Formula; Case; Theory; Remark; BE(Co 2p3/2) relative to the Fermi edge with single-line experimental calibration [eV]
clean Co(0001); "Co atom (in C10H8Co; bonded to 10 C, and to Co of the surface) of reacted CoCp2 (split into C10H8Co (on Co) and 2 × H (on Co)), adsorption density 1.19 nm⁻²"; r²SCAN ΔSCF on r²SCAN+rVV10 geometries; "its lab check passed, but had no case like this; its calibration, in a metal, may not carry over; other products may be lower; less sure for a transition metal in a compound"; 779.43
CoSi₂(111) (bare, Si-Co-Si termination); "surface Co atom (bonded to 7 Si, and to In of the adsorbate; 0.5 Å below the adsorbate-free surface's top heavy atom) beside intact adsorbed InCl3, adsorption density 0.91 nm⁻²"; PBEsol ΔSCF on r²SCAN+rVV10 geometries; "its lab check passed, but had no case like this; its calibration, in a metal, may not carry over; at best metastable, as a reacted form is lower"; 778.58